{"formula": "GaCuPdO4", "sg": "#74", "case": "V_Ga^× center, 28 atoms per supercell, pure elements as reference", "xc": "LDA", "remark": "doubtful: it includes the strain energy of another functional's geometry", "E_form [eV]": 6.41}